compound  symmetry  system  method  remark  result
bare Ru(0001)  -  reaction PhCOOH → C7H5O2* + H* (by C-H scission; PhCOOH = benzoic acid), 1.01 nm² cell  r2SCAN+rVV10  -  d<sub>TS</sub>(C–H) of the bond cleaved in the reaction 1.67 angstrom; TS imaginary frequency (lower bound) 913 cm-1
gaseous Rh(Me-amd)(cod)  -  name: (1,5-cyclooctadiene)(N,N'-dimethylacetamidinato)rhodium  B2GP-PLYP-D3(BJ)//ωB97X-D3(BJ)  not checked against measurements; the ion is at best metastable  electron affinity (adiabatic) -0.33 eV; first VDE of the corresponding monoanion 0.57 eV
reduced-density amorphous InGaZnO<sub>4</sub> (ρ = 4.75 g cm⁻³)  -  In atom (neighbours O at 2.05, 2.10 and 2.18 Å; H at 1.70 Å; nearest metal Zn at 2.99 Å; 1.7 Å from the defect) at an O vacancy holding two H (charge 0; as two H on metals; the missing O was bonded to 2 In and 1 Ga; nearest metals Ga at 1.9 Å, In at 2.3 Å, In at 2.3 Å, In at 3.5 Å and Zn at 4.0 Å)  r2SCAN ΔSCF  not checked against measurements; a learned potential made the glass  In 3d core-level binding energy shift relative to the In average in the defect-free film 0.03 eV
amorphous Si3N4 with 4.3 NH2 and 4.3 NH per nm²  -  (cyclopentadienyl)tris(dimethylamido)hafnium adsorbed on a full inhibitor layer of butanal (bound by butanal → C4H8O*; 0.9 per nm²), 1.16 nm² cell  r2SCAN+rVV10  not checked against measurements; one patch of a glass that a learned potential made; the slab has a lower form  non-dissociative adsorption energy (negative if bound) -1.18 eV
Al-doped rutile TiO<sub>2</sub> with 2 Al replacing Ti and 1 O vacancy per 16 formula units  -  lowest arrangement found, (110) film strained 50% of the way to the lattice of IrO2, space group Cm, the ideal rutile cell's axes a ≤ b, single domain at 0 K and fixed strain  LDA  the same calculation in r2SCAN+rVV10 missed its lab check; the rutile cell can't hold a distortion that may lower it; for one orientation of the dopants; the cell is polar, so this may be a frozen ferroelectric's response; r2SCAN+rVV10 missed a lab check of how strain shifts anatase's soft mode; undoped rutile TiO2 comes out much too soft  induced polarization along the film normal at E = 1 MV/cm (softer bias polarity) 5.86 μC/cm2; out-of-plane energy storage density at 1 MV/cm (softer polarity) 2.94 J/cm³
o-hafnium dioxide  #29  silicon dopant on a hafnium site, charge -1, spin 1/2, about C1 symmetry, nucleus: O with 3 Hf at 2.06 to 2.12 Å, 2.79 Å from the atom with the most spin  HSE06  the electron may be partly the host's own  smallest-magnitude principal value of the ¹⁷O hyperfine tensor -20.6 MHz; ¹⁷O principal hyperfine coupling constant (middle by magnitude) -20.6 MHz; ¹⁷O A-tensor eigenvalue of largest magnitude -31.3 MHz; core-polarization contribution to the ¹⁷O isotropic hyperfine coupling constant 2.27 MHz
gaseous TeO2Cl⁺  -  singlet, rearranged, cation of: chlorodioxotellurium  ωB97X-D3(BJ)  -  Hirshfeld charge on Te 1.12 e; least positive Hirshfeld charge at a single O center -0.19 e; maximum O partial atomic charge (Hirshfeld) -0.13 e; Hirshfeld charge on Cl 0.20 e
amorphous In-Ga-Zn-O (In:Ga:Zn = 1:3:2)  -  Ga atom (bonded to 4 O; 3.00 Å from the defect) at interstitial H (charge -1; as H on metal; nearest metals Ga at 1.5 Å, Zn at 2.6 Å, Ga at 3.0 Å, Ga at 3.0 Å and Ga at 3.1 Å)  r2SCAN  not checked against measurements; a learned potential made the glass; usually not the lowest form at this charge; without the cell's charged background, about 0.2 eV higher per unit of positive charge; with the core hole its sign may differ  initial-state ΔBE(Ga 1s) vs. the Ga mean in the defect-free film -0.23 eV; defect-induced initial-state shift in the Ga 1s binding energy of the same atom 0.02 eV
Al(CH<sub>3</sub>)I<sub>2</sub>* fragmentation step giving AlI<sub>2</sub>* + CH<sub>3</sub>* on an Mo(321) slab  -  -  r2SCAN+rVV10//rev-vdW-DF2  the same calculation in rev-vdW-DF2 missed its lab check; only an estimate, as no saddle converged; a reactant or product has no intact minimum  transition-state energy referenced to the vapour-phase reactant -3.04 eV
amorphous ternary oxide containing indium and zinc in a mole ratio of 1 to 1  -  In atom (bonded to 5 O; to 4 O without the defect; 2.63 Å from the defect) at interstitial H (charge -1; as a hydroxyl; nearest metals In at 2.6 Å, In at 2.7 Å, In at 2.7 Å, Zn at 2.9 Å and Zn at 3.1 Å)  HSE06 on r2SCAN geometries  such values missed their lab check, which had only other elements; a learned potential made the glass; metals trap two of the electrons, and in HSE06 such forms are almost never as stable as charge +1; includes a lasting rearrangement of the glass  ¹¹⁵In C_Q -306 MHz
indium(III) antimonide  -  hydrogen interstitial defect  HSE06  -  r<sub>min</sub>(H–Sb), charge state q = +1 1.75 angstrom
copper  #225  free-standing (111) slab, 0.62 nm thick,, 3 atomic layers, with 9 N atoms/nm² adsorbed in an ordered layer on the top face, 300 K, current along [10-1]  PBEsol on rescaled r2SCAN geometries  not checked against measurements  width-normalized ballistic conductance 5.43 G₀/nm; Sharvin conductance per unit cross section G<sub>Sh</sub>/A 0.682 ×10¹⁵ S/m²; ballistic conductance per unit area relative to bulk 0.576; conductivity normalised by its bulk value at the same constant τ 0.316; ballistic conductance ratio G/G<sub>clean</sub> (same crystallographic direction) 0.517
amorphous In-Ga-Zn oxide (In:Ga:Zn = 1:1:2)  -  O atom (bonded to 2 In and 2 Zn; 3.16 Å from the defect) at an O vacancy holding one H (charge +1; as H on metal; the missing O was bonded to 1 In, 1 Ga and 1 Zn; nearest metals Ga at 1.6 Å, In at 2.1 Å, Zn at 2.4 Å, Zn at 3.2 Å and Zn at 3.3 Å)  r2SCAN  not checked against measurements; a learned potential made the glass; without the cell's charged background, about 0.2 eV higher per unit of positive charge; with the core hole its sign may differ  initial-state ΔBE(O 1s) vs. the O mean in the defect-free film 0.00 eV; defect-induced initial-state shift in the O 1s binding energy of the same atom 0.10 eV
amorphous SiO2 with 4.1 OH per nm²  -  bis(cyclopentadienyl)dimethylhafnium adsorbed on a full inhibitor layer of butylphosphonic acid (bound by BuPO3H2 + OH* → PC4H10O3* + H2O; 3.4 per nm²), less one molecule per cell,, 1.45 nm² cell, gas at 10 Pa  transition-state theory on r2SCAN+rVV10  not checked against measurements; one patch of a glass that a learned potential made; the slab has a lower form; with estimated vibrations  log10(θ) at adsorption-desorption equilibrium for the intact molecule, 250 °C, reactions ignored -7.1
diamond cubic Si  Fd-3m  W on Si's site, neutral, 2 unpaired electrons, 1e20 defects/cm³  HSE06 (partly with r2SCAN force constants) + T-matrix and Boltzmann transport  the same calculation in r2SCAN missed its lab check; leaves out scattering by the defect's spin or reorientation; from a small supercell, whose images affect the defect strongly  k<sub>L</sub> (T = 300 K, boundary scattering length 20 nm) 12.8 W/m·K; k<sub>L</sub> (T = 300 K, boundary scattering length 100 nm) 23.2 W/m·K; k<sub>L</sub> (T = 300 K, boundary scattering length 1000 nm) 32.7 W/m·K
gaseous SiF3Cl  -  name: chlorotrifluorosilane  PBE0-D3(BJ)//ωB97X-D3(BJ)  -  IE_v 13.17 eV; adiabatic ionization potential 12.53 eV
amorphous In-Ga-Zn-O (In:Ga:Zn = 5:1:6)  -  H atom (neighbours Ga at 1.59 Å (which has 4 O); nearest O at 2.44 and 2.46 Å) at interstitial H (charge -1; as H on metal; nearest metals Ga at 1.6 Å, Ga at 2.4 Å, Zn at 2.4 Å, Zn at 2.9 Å and In at 3.2 Å)  HSE06 on r2SCAN geometries  such values missed their lab check, which had only other elements; a learned potential made the glass; usually not the lowest form at this charge  electric quadrupole coupling constant C_Q of the ²H nucleus 0.066 MHz; quadrupolar asymmetry parameter η<sub>Q</sub> 0.04
α-aluminium oxide  -  hydrogen dopant on an oxygen site, charge -1, H relaxed off the site, like an interstitial beside a vacancy, no free-carrier scattering, averaged over directions  r2SCAN + T-matrix and Boltzmann transport  this method missed its lab check on dopants that give free carriers; the defect's scattering is probably a little low  defect concentration for a 10% reduction in lattice thermal conductivity at 300 K 3e+19 per cm³; defect concentration for a 50% reduction in lattice thermal conductivity at 300 K 4.6e+20 per cm³
In in place of one Sc atom 4.9 Å below the Al/Sc-terminated Al3Sc(111) surface  -  -  RPBE on rescaled rev-vdW-DF2 geometries  the same calculation in rev-vdW-DF2 missed its lab check on pure metals  substitution energy E<sub>sub</sub> with InH<sub>3</sub> gas minus 3/2 H<sub>2</sub> as the In reservoir and solid Sc as the Sc reservoir 1.60 eV
PH<sub>2</sub>_ad → PH_ad + H_ad on PtSi (011) (Si-terminated, axes b < a < c)  -  -  harmonic transition-state theory on rev-vdW-DF2  this method missed its lab check on barriers; the barrier may be too low, as DFT didn't follow the whole path  log10 k<sub>f</sub>(200 °C) in s⁻¹ 3.9; log10 k<sub>f</sub>(300 °C) in s⁻¹ 5.3; log10 k<sub>f</sub>(400 °C) in s⁻¹ 6.4; log10 of the site-normalized backward rate constant in s⁻¹ at unit coverages, 300 °C 4.1
clean CoSi<sub>2</sub>(111) with the surface stacking sequence Si/Co/Si  -  intact adsorbed acetic acid, coverage 0.91 per nm²  r2SCAN on r2SCAN+rVV10 geometries  at best metastable, as a reacted form is lower  Φ (with adsorbate) 4.01 eV
silyl-transfer reaction SiH<sub>2</sub>Cl<sub>2</sub> + SiHCl<sub>3</sub> → SiHCl<sub>2</sub>SiCl<sub>3</sub> + H<sub>2</sub> in the gas phase  -  -  ωB97X-D3(BJ)  -  reacting Si-H bond length in reactant 1 1.47 angstrom; MBO of the reacting Si–H bond in reactant 1 0.94; Si Hirshfeld charge (first reactant) 0.35 e; length of the reacting H–Si bond in the second reactant 1.47 angstrom; MBO of the reacting H–Si bond in reactant 2 0.94
gas-phase dissociation AlH(iBu)⁺ → Al(iBu)⁺ + H  -  -  ωB97M-V//ωB97X-D3(BJ)  not checked against measurements  energy change on dissociation at 0 K 3.08 eV
amorphous In-Ga-Zn oxide (In:Ga:Zn = 1:1:4)  -  O atom (bonded to 2 In and 2 Zn; to 2 In, 1 Ga and 1 Zn without the defect; 3.96 Å from the defect) at interstitial H (charge -1; as H on metal; nearest metals Zn at 1.6 Å, Zn at 1.7 Å, Zn at 2.9 Å, Ga at 3.2 Å and In at 3.5 Å)  r2SCAN  such values missed their lab check; a learned potential made the glass; usually not the lowest form at this charge; includes a lasting rearrangement of the glass  NQCC C_Q for ¹⁷O 3.62 MHz; quadrupolar asymmetry parameter η<sub>Q</sub> 0.80